Pb5Ge3O8 (Cm)
functional: DFT-LDA
V/N: 16 Å^3/atom